Computed values

Crystal & Space group & Case & Functional & Remark & Theoretical Eg [eV] & experiment \\
\hline
YTaO4 & I41/amd & - & hybrid DFT (HSE06) & - & 6.08 & YTaO4 (phase not stated): optical gap = 5.0 eV (luminescence excitation spectrum) \\
Y2Pd2In intermetallic & P4/mbm & (100) face, 7.7 Å film & hybrid DFT (HSE06) & - & 0.00 & - \\
Co2AsPS2 & Pm & - & DFT (r2SCAN) & - & 0.16 & - \\
Fe2IrRh6 intermetallic & C2/m & (001) face, 6.4 Å film & DFT-LDA & - & 0.00 & - \\
barium indium antimonide (BaInSb) & Pnma & - & HSEsol & - & 0.00 & - \\
Tl2ZrSe3 & P21/m & (010) surface, 4.0 Å film & HSE03 & - & 2.40 & - \\
ordered Hg0.25Zn0.75Se(11-20) surface & P3m1 & 10.1 Å film & DFT (PBEsol) & - & 1.28 & - \\
In4AlN3P2(11-20) surface & R3m & 3.7 Å film & r2SCAN+rVV10 & - & 1.74 & - \\
Ta2Pt2AlIn & P-4m2 & - & DFT (PBEsol) & - & 0.74 & - \\
copper indium oxide (CuInO3) & R3m & (11-20) face, 5.1 Å film & DFT (r2SCAN) & - & 0.38 & - \\
SrAu2Sn2 intermetallic & P2_1/m & (100) face, 9.5 Å film & DFT (r2SCAN) & - & 0.00 & - \\
samarium gold silicide (SmAu2Si2) & I4/mmm & - & DFT (PBEsol) & - & 0.00 & - \\
HfTi2Zn3 intermetallic & P4/mmm & (101) face, 12.0 Å film & DFT-LDA & - & 0.00 & - \\
SrScCuSeTe2(110) surface & Cmcm & 7.9 Å film & hybrid DFT (HSE06) & - & 1.87 & - \\
YTaAl intermetallic & P4/nmm & (100) face, 10.1 Å film & HSE12 & - & 0.00 & - \\
yttrium iron germanide (YFeGe2) & R-3m & (11-20) face, 8.0 Å film & hybrid DFT (HSE06) & not the ground state & 0.00 & - \\
Sc2CF2 & P-3m1 & ultrathin sheet, 4 layers & HSE12s & - & 1.90 & - \\
Ti4Mo2CoNi intermetallic & I4/mmm & - & rev-vdW-DF2 & - & 0.00 & - \\
potassium manganese oxide (KMnO4) & Pnma & - & HISS & - & 4.07 & - \\
ytterbium platinum boride (YbPt2B) & P6_222 & (11-20) face, 3.6 Å film & r2SCAN+SOC & - & 0.00 & - \\
Ti2Ru5Al3 intermetallic & P2/m & (110) face, 11.1 Å film & hybrid DFT (HSE06) & - & 0.00 & - \\
Ca2Cu2Ga intermetallic & C2/c & (010) face, 11.1 Å film & hybrid DFT (HSE06) & - & 0.00 & - \\
MgF2 & - & (110) film, about 10 Å thick, with Cl for the outermost F & hybrid DFT (HSE06) & - & 4.21 & - \\
LaHfRh2 intermetallic & P4/mmm & (110) face, 4.6 Å film & hybrid DFT (HSE06) & - & 0.00 & - \\
KBS2 & R-3c & - & PBEsol+D3(BJ) & - & 2.71 & - \\
potassium chromium oxide (KCrO2) & P6_3/mmc & - & hybrid DFT (HSE06) & not the ground state & 4.16 & - \\
copper cadmium indium sulfide (CuCd2InS4) & I-42m & - & hybrid DFT (HSE06) & - & 1.48 & - \\
calcium palladium silicide (Ca2Pd6Si) & R-3m & (0001) face, 20.2 Å film & HISS & - & 0.00 & - \\
NiAu4Cu5 & P4/mmm & (110) surface, 7.9 Å film & DFT (PBEsol) & - & 0.00 & - \\
ordered Cd0.6Hg0.4S0.6Se0.4 & C2 & - & HSEsol & - & 1.00 & - \\
Pt3Cu4 intermetallic & I4/mmm & (100) face, 4.1 Å film & hybrid DFT (HSE06) & - & 0.00 & - \\
ZrTi2Mn intermetallic & P4/mmm & - & DFT-LDA & - & 0.00 & - \\